First-principles data

- zirconium disilicide [Cmcm], unsupported 0.99-nm-thick nanosheet with (010) faces, made, 6 atomic layers thick, terminated on each side by Si 2.14 Å above the next Zr plane before relaxation, current in the [100] direction at 300 K: r²SCAN (remark: not checked against measurements) ballistic conductance per unit width 11.4 G₀/nm, ballistic conductance per unit area 0.892 ×10¹⁵ S/m², conductance per unit cross section relative to bulk in the ballistic limit 2.69, bulk-normalized conductivity (CRTA, same τ as bulk) 1.71
- osmium monosilicide [Pm-3m], unsupported 0.42-nm-thick nanosheet with (111) faces, made, 5 atomic layers, Si-terminated on both sides, T = 300 K, transport along [10-1]: PBEsol on rescaled r²SCAN geometries (remark: not checked against measurements) ballistic conductance per unit width 4.74 G₀/nm, ballistic conductance per unit area 0.865 ×10¹⁵ S/m², conductance per unit cross section relative to bulk in the ballistic limit 1.84, bulk-normalized conductivity (CRTA, same τ as bulk) 1.01
- Al₃Hf [I4/mmm], unsupported 1.41-nm-thick nanosheet with (112) faces, made, D0_22, 6 atomic layers thick, T = 300 K, transport along [11-1]: PBEsol + non-self-consistent spin-orbit coupling on rescaled r²SCAN geometries (remark: not checked against measurements) ballistic conductance per unit width 6.30 G₀/nm, ballistic conductance per unit area 0.347 ×10¹⁵ S/m², conductance per unit cross section relative to bulk in the ballistic limit 0.723, bulk-normalized conductivity (CRTA, same τ as bulk) 0.408
- niobium arsenide [I4₁md], unsupported 0.69-nm-thick nanosheet with (100) faces, made, 4-atomic-layer slab, ordered O adsorption on the top side at a coverage of 2.4 × 10¹⁴ atoms/cm², conduction along [001] at 300 K: r²SCAN (remark: not checked against measurements; a slightly lower magnetic state may exist) ballistic conductance per unit width at E − E_F = -0.2 eV 1.03 G₀/nm, ballistic conductance per unit width at E − E_F = -0.1 eV 0.946 G₀/nm, ballistic conductance per unit width at E − E_F = +0.1 eV 1.25 G₀/nm, ballistic conductance per unit width at E − E_F = +0.2 eV 1.57 G₀/nm
- cobalt disilicide [Fm-3m], unsupported 1.13-nm-thick nanosheet with (110) faces, made, 6-atomic-layer slab, ordered N adsorption on the top side at a coverage of 5 × 10¹⁴ atoms/cm², conduction along [1-10] at 300 K: PBEsol on rescaled r²SCAN geometries (remark: not checked against measurements) ballistic conductance per unit width 7.19 G₀/nm, ballistic conductance per unit area 0.494 ×10¹⁵ S/m², conductance per unit cross section relative to bulk in the ballistic limit 0.615, bulk-normalized conductivity (CRTA, same τ as bulk) 0.371, fraction of the adsorbate-free film's ballistic conductance along the same lattice direction 0.756
- zirconium trialuminide [I4/mmm], unsupported 5.38-nm-thick nanosheet with (001) faces, made, D0₂₃, 37 layers, double-sided Al termination with the cleavage plane 2.14 Å above the next Al/Zr layer, 300 K, conduction along [110]: r²SCAN (remark: not checked against measurements) ballistic conductance per unit width at E − E_F = -0.2 eV 27.8 G₀/nm, ballistic conductance per unit width at E − E_F = -0.1 eV 28.8 G₀/nm, ballistic conductance per unit width at E − E_F = +0.1 eV 30.6 G₀/nm, ballistic conductance per unit width at E − E_F = +0.2 eV 31.0 G₀/nm
- Ir [Fm-3m], free-standing 3.11 nm thick (111) film, 14 atomic layers, with 7.8 F atoms/nm² adsorbed in an ordered layer on the top face, 300 K, current along [10-1]: r²SCAN (remark: not checked against measurements) ballistic conductance per unit width 59.9 G₀/nm, ballistic conductance per unit area 1.49 ×10¹⁵ S/m², conductance per unit cross section relative to bulk in the ballistic limit 0.744, bulk-normalized conductivity (CRTA, same τ as bulk) 0.558, fraction of the adsorbate-free film's ballistic conductance along the same lattice direction 0.850
- TaC [Fm-3m], free-standing 1.74 nm thick (110) film, 11 atomic layers, 300 K, current along [1-10]: RPBE on rescaled r²SCAN geometries (remark: not checked against measurements) ballistic conductance per unit width 15.3 G₀/nm, ballistic conductance per unit area 0.677 ×10¹⁵ S/m², conductance per unit cross section relative to bulk in the ballistic limit 0.639, bulk-normalized conductivity (CRTA, same τ as bulk) 0.374
- NbP [I41md], free-standing 0.67 nm thick (100) film, 4 atomic layers, with 2.6 Cl atoms/nm² adsorbed in an ordered layer on the top face, 300 K, current along [001]: RPBE on rescaled r²SCAN geometries (remark: not checked against measurements) ballistic conductance per unit width 1.97 G₀/nm, ballistic conductance per unit area 0.226 ×10¹⁵ S/m², conductance per unit cross section relative to bulk in the ballistic limit 8.59, bulk-normalized conductivity (CRTA, same τ as bulk) 6.38, fraction of the adsorbate-free film's ballistic conductance along the same lattice direction 0.826
- hafnium disilicide [Cmcm], unsupported 1.82-nm-thick nanosheet with (001) faces, made, at 300 K, for charge transport in the [100] direction in a slab of 10 atomic planes: r²SCAN (remark: not checked against measurements) ballistic conductance per unit width 6.34 G₀/nm, ballistic conductance per unit area 0.270 ×10¹⁵ S/m², conductance per unit cross section relative to bulk in the ballistic limit 0.739, bulk-normalized conductivity (CRTA, same τ as bulk) 0.490
- gold [Fm-3m], unsupported 0.71-nm-thick nanosheet with (111) faces, made, 3-atomic-layer slab, ordered H adsorption on the top side at a coverage of 6.8 × 10¹⁴ atoms/cm², conduction along [10-1] at 300 K: PBEsol + non-self-consistent spin-orbit coupling on rescaled r²SCAN geometries (remark: not checked against measurements) ballistic conductance per unit width 6.60 G₀/nm, ballistic conductance per unit area 0.724 ×10¹⁵ S/m², conductance per unit cross section relative to bulk in the ballistic limit 0.789, bulk-normalized conductivity (CRTA, same τ as bulk) 0.584, fraction of the adsorbate-free film's ballistic conductance along the same lattice direction 0.722
- rhodium [Fm-3m], unsupported 3.95-nm-thick nanosheet with (111) faces, made, at 300 K, for charge transport in the [10-1] direction in a slab of 18 atomic planes: r²SCAN (remark: not checked against measurements; magnetic here, unlike the bulk, perhaps spuriously; functionals differ widely on its moments) ballistic conductance per unit width 93.2 G₀/nm, ballistic conductance per unit area 1.83 ×10¹⁵ S/m², conductance per unit cross section relative to bulk in the ballistic limit 0.790, bulk-normalized conductivity (CRTA, same τ as bulk) 0.665, relative contribution of the majority spin channel to the total ballistic conductance 50 %
- tantalum disilicide [P6₂22], unsupported 1.75-nm-thick nanosheet with (0001) faces, made, at 300 K, for charge transport in the [11-20] direction in a slab of 8 atomic planes: PBEsol + non-self-consistent spin-orbit coupling on rescaled r²SCAN geometries (remark: not checked against measurements) ballistic conductance per unit width 10.5 G₀/nm, ballistic conductance per unit area 0.466 ×10¹⁵ S/m², conductance per unit cross section relative to bulk in the ballistic limit 1.25, bulk-normalized conductivity (CRTA, same τ as bulk) 0.883
- Ta2Si [I4/mcm], free-standing 0.72 nm thick (100) film, 7 atomic layers, both faces Si-terminated, 300 K, current along [001]: PBEsol + non-self-consistent spin-orbit coupling on rescaled r²SCAN geometries (remark: not checked against measurements) ballistic conductance per unit width at E − E_F = -0.2 eV 5.73 G₀/nm, ballistic conductance per unit width at E − E_F = -0.1 eV 7.12 G₀/nm, ballistic conductance per unit width at E − E_F = +0.1 eV 5.34 G₀/nm, ballistic conductance per unit width at E − E_F = +0.2 eV 4.40 G₀/nm
- Pt₂Al₃ [P-3m1], unsupported 1.17-nm-thick nanosheet with (10-10) faces, made, 10 atomic layers, Al-terminated on both sides, T = 300 K, transport along [1-210]: r²SCAN (remark: not checked against measurements) ballistic conductance per unit width 5.26 G₀/nm, ballistic conductance per unit area 0.349 ×10¹⁵ S/m², conductance per unit cross section relative to bulk in the ballistic limit 0.722, bulk-normalized conductivity (CRTA, same τ as bulk) 0.709
- purple plague [Fm-3m], unsupported 1.1-nm-thick nanosheet with (100) faces, made, 7 atomic layers, Al-terminated on both sides, T = 300 K, transport along [001]: PBEsol + non-self-consistent spin-orbit coupling on rescaled r²SCAN geometries (remark: not checked against measurements) ballistic conductance per unit width 10.4 G₀/nm, ballistic conductance per unit area 0.732 ×10¹⁵ S/m², conductance per unit cross section relative to bulk in the ballistic limit 1.11, bulk-normalized conductivity (CRTA, same τ as bulk) 0.809